Calculated properties

SrYGa4 (space group I-4m2) by HISS -> DOS within ~0.4 eV of EF 0.421 states/eV per atom
NbMo3S4Se4 (space group P-6m2, hexagonal) by r²SCAN+D3(BJ) -> DOS within ~0.4 eV of EF 0.212 states/eV per atom
Ca3Ni8In (space group R3m), Mn substituting for Ni (site 3 of 4), 4.17% Mn by HSE -> DOS within ~0.4 eV of EF 0.304 states/eV per atom, spin polarization near EF 7.91 %, total spin moment ms of the cell 13.95 μ_B, maximum atom-resolved spin moment 3.962 μ_B
CaCu2O3 (space group Pmmn, orthorhombic) by r²SCAN+D3(BJ) -> DOS within ~0.4 eV of EF 0.273 states/eV per atom
LaIrRhSnP (space group P4/nmm, tetragonal) by OFR2 -> DOS within ~0.4 eV of EF 0.470 states/eV per atom
Mg2Pt9Sn (space group P4/mmm, tetragonal) by LDA -> DOS within ~0.4 eV of EF 0.690 states/eV per atom
Ga3S4 (space group I41/amd) by r²SCAN+D4 -> DOS within ~0.4 eV of EF 0.263 states/eV per atom
Pt5SSe8Te (space group P3m1), neutral S-on-Pt antisite (site 1 of 5), 45-atom cell by GFN1-xTB (tight binding) -> DOS within ~0.4 eV of EF 0.288 states/eV per atom
L12 ScGa3 (space group Pm-3m, cubic), Cd substitutional on Ga, 1 out of 24 by HSE -> DOS within ~0.4 eV of EF 0.289 states/eV per atom
Mn3Fe2Si3 (space group P6_3/mcm, hexagonal) by TPSS -> DOS within ~0.4 eV of EF 0.714 states/eV per atom, spin polarization near EF -40.44 %, maximum atom-resolved spin moment 2.880 μ_B
V2Co2PtNi3 (space group I4mm, tetragonal) by GGA-PBEsol -> DOS within ~0.4 eV of EF 1.213 states/eV per atom, spin polarization near EF -35.26 %, maximum atom-resolved spin moment 1.702 μ_B
Ca2MgNi4Sb3 (space group P-4m2, tetragonal) by GGA-PBEsol -> DOS within ~0.4 eV of EF 0.574 states/eV per atom
YRh4NiGa2 (space group P4/mmm) by r²SCAN -> DOS within ~0.4 eV of EF 0.455 states/eV per atom, spin polarization near EF -42.96 %, maximum atom-resolved spin moment 1.008 μ_B
Mn5Fe7Co2Ge2 (space group Pm) by HISS -> DOS within ~0.4 eV of EF 0.207 states/eV per atom, spin polarization near EF 1.26 %, maximum atom-resolved spin moment 3.988 μ_B
Y3PAs2 (space group C2/m, monoclinic) by LDA -> DOS within ~0.4 eV of EF 0.130 states/eV per atom
Ti5Cu3 (space group P4/mmm, tetragonal), neutral vacancy on the Ti sublattice (site 3 of 3), simulation box of 32 atoms by GGA-PBEsol -> DOS within ~0.4 eV of EF 1.079 states/eV per atom
AgCu3Zn4 (space group P4/mmm), Ga substituting for Cu (site 3 of 3), 1 in 12 by r²SCAN+D3(BJ)-ATM -> DOS within ~0.4 eV of EF 0.244 states/eV per atom
Tl2Fe3S4 (space group Ibam, orthorhombic), Zn substitutional on Tl, 12.5% Zn substitution by HSE -> DOS within ~0.4 eV of EF 0.279 states/eV per atom
Co5Ni3Ag2 (space group P3m1, trigonal), Cd substitutional on Ag (next to 6 Ag, 3 Co and 3 Ni), 25% Cd substitution by HSE -> DOS within ~0.4 eV of EF 0.264 states/eV per atom, spin polarization near EF -17.01 %, total spin moment ms of the cell 26.38 μ_B, maximum atom-resolved spin moment 2.300 μ_B
MgRh2Si (space group P4/mmm, tetragonal), neutral Rh antisite on the Si site, simulation box of 32 atoms by r²SCAN -> DOS within ~0.4 eV of EF 0.375 states/eV per atom
L12 NbRu3 (space group Pm-3m), Li substituting for Ru, 1 in 24 by r²SCAN -> DOS within ~0.4 eV of EF 1.012 states/eV per atom
Y2HfPt3Si4 (space group P-4m2), neutral Pt vacancy (8-fold site), 30-atom cell by HSE -> DOS within ~0.4 eV of EF 0.267 states/eV per atom
ScGeSbSe4 (space group R3m, rhombohedral), neutral vacancy on the Se sublattice (next to 3 Sc), simulation box of 28 atoms by rev-vdW-DF2 -> DOS within ~0.4 eV of EF 0.347 states/eV per atom
CaY2Al9 (space group R-3m, rhombohedral) by r²SCAN+SOC -> DOS within ~0.4 eV of EF 0.424 states/eV per atom